With r²SCAN, we obtain for Zr₅MoZn₄ [P4/mmm, No. 123] a formation energy of -0.27 eV per atom. With r²SCAN, we obtain for InHf₂(PO₄)₃ [R-3c, No. 167] a formation energy of -2.84 eV per atom. With r2SCAN+U, we obtain for Fe3(AsO4)2(O2)4 [P1] a formation energy of -0.94 eV per atom. Calculations on TiTa2P [Cmcm] with r²SCAN yield a formation energy of -0.73 eV per atom. With r²SCAN, we obtain for La2YAg3 [P4/mmm] a formation energy of -0.28 eV per atom. With r2SCAN+U+rVV10, we obtain for Ca2YbCu2O4Br2 [I4/mmm] a formation energy of -2.22 eV per atom. With r²SCAN, we obtain for NbFeGe [P4/nmm] a formation energy of -0.37 eV per atom. With r2SCAN+rVV10, we obtain for K2MgCdAs2 [P-4m2] a formation energy of -0.71 eV per atom. With r²SCAN, we obtain for V₅MnSi₂ [P-4m2, No. 115] a formation energy of -0.51 eV per atom. With r2SCAN+U, we obtain for CsGdCoO₃ [Cmcm, No. 63] a formation energy of -2.32 eV per atom. Calculations on RhPt₆Sn [P4/mmm, No. 123] with r²SCAN yield a formation energy of -0.16 eV per atom. Calculations on NiCr2S4 [C2/m] with r²SCAN yield a formation energy of -0.89 eV per atom. Calculations on ScHf3Fe4 [R-3m] with r²SCAN yield a formation energy of -0.07 eV per atom. With r2SCAN+U+rVV10, we obtain for KCuNpCl₆ [P-31c, No. 163] a formation energy of -1.83 eV per atom. With r²SCAN, we obtain for Hf₄GaSb [P4/mcc, No. 124] a formation energy of -0.47 eV per atom. With r²SCAN, we obtain for BaSr3Zn [C2/m] a formation energy of -0.04 eV per atom. Calculations on Ba₃Sc₂(PO₄)₄ [P2₁/c, No. 14] with r²SCAN yield a formation energy of -3.16 eV per atom. Calculations on NdRhSi₂ [Cmcm, No. 63] with r²SCAN yield a formation energy of -0.99 eV per atom. Calculations on Pd6Sn2Sb [P-62m] with r²SCAN yield a formation energy of -0.50 eV per atom. Calculations on FePdAu [C2/m, No. 12] with r²SCAN yield a formation energy of -0.05 eV per atom. With r2SCAN+rVV10, we obtain for Cu3P4S3I3 [Pnma] a formation energy of -0.22 eV per atom. Calculations on Na6MnTe4 [P63mc] with r2SCAN+rVV10 yield a formation energy of -1.02 eV per atom. Calculations on FrHgCmSe₃ [Cmcm, No. 63] with r2SCAN+rVV10 yield a formation energy of -1.39 eV per atom. Calculations on MgRhIrZn [F-43m, No. 216] with r²SCAN yield a formation energy of -0.34 eV per atom.